DFT results

- MnFe4 (010) (Fmmm, orthorhombic), d_slab = 3.9 Å: PBEsol (remark: doubtful) density of states within about 0.2 eV of the Fermi level 1.054 states/eV per atom, spin polarisation near the Fermi level -21.01 %, largest spin moment on one atom 2.490 μB
- Zr2PbC MAX phase: HSEsol density of states within about 0.2 eV of the Fermi level 0.350 states/eV per atom
- Mn2NiAl3 (P4/mmm), (110) surface, 5.9 Å film: PBEsol density of states within about 0.2 eV of the Fermi level 0.786 states/eV per atom, largest spin moment on one atom 2.916 μB
- V3W2Mo3 (100) (Immm, orthorhombic), d_slab = 4.6 Å: HSE06 density of states within about 0.2 eV of the Fermi level 0.821 states/eV per atom
- Hf2ZrC3 (I4/mmm, tetragonal): optB88-vdW density of states within about 0.2 eV of the Fermi level 0.133 states/eV per atom
- Ca3Mg4 (10-10) (P63/m, hexagonal), d_slab = 8.1 Å: LDA density of states within about 0.2 eV of the Fermi level 0.924 states/eV per atom
- Mg2Ni4C (001) (I41/amd, tetragonal), d_slab = 5.6 Å: BEEF-vdW density of states within about 0.2 eV of the Fermi level 0.810 states/eV per atom
- TiPtGe2 (010) (Pmc21, orthorhombic), d_slab = 12.9 Å: LDA density of states within about 0.2 eV of the Fermi level 0.692 states/eV per atom
- Zr3N2 (R-3c), (0001) surface, 7.8 Å film: optB88-vdW density of states within about 0.2 eV of the Fermi level 0.591 states/eV per atom
- CuAlGe (110) (F-43m, cubic), d_slab = 8.1 Å: HSE06 density of states within about 0.2 eV of the Fermi level 0.211 states/eV per atom
- Fe3Co2Pd (P4/mmm, tetragonal): PBEsol density of states within about 0.2 eV of the Fermi level 0.687 states/eV per atom, spin polarisation near the Fermi level -56.49 %, largest spin moment on one atom 2.857 μB
- Ti2Nb2In (010) (C2/m, monoclinic), d_slab = 11.1 Å: PBEsol density of states within about 0.2 eV of the Fermi level 1.258 states/eV per atom
- TiPt5, (100) film, about 10 Å thick, with Ir for the outermost Pt: r2SCAN density of states within about 0.2 eV of the Fermi level 1.105 states/eV per atom
- CuAuSn (100) (I4/mmm, tetragonal), d_slab = 8.2 Å: HSE06 (remark: doubtful) density of states within about 0.2 eV of the Fermi level 0.289 states/eV per atom
- Cu2GeSe2Te (100) (Imm2, orthorhombic), d_slab = 8.1 Å: WC density of states within about 0.2 eV of the Fermi level 0.104 states/eV per atom
- Au2AgIn (I-4m2, tetragonal): LDA (VWN) density of states within about 0.2 eV of the Fermi level 0.293 states/eV per atom, mean Fermi velocity 10.73 10⁵ m/s